Computed values

compound  space group  functional  result
ordered Mg₀.₂₅Zn₀.₇₅Cl₂  P1, triclinic  r²SCAN  direction-averaged hole mass m_h (harmonic mean) 1.446 m_e; E_mix (ref. ZnCl₂ and MgCl₂, both Pna21) 0.892 meV/atom
NbTa₃K₄S₁₂  R3m, rhombohedral  MS2  direction-averaged hole mass m_h (harmonic mean) 0.689 m_e
InY₂N₃  Pmmm, orthorhombic  LDA  direction-averaged hole mass m_h (harmonic mean) 0.314 m_e
In₂GaP₂As  Cm, monoclinic  PBE+D3(BJ)  direction-averaged hole mass m_h (harmonic mean) 0.083 m_e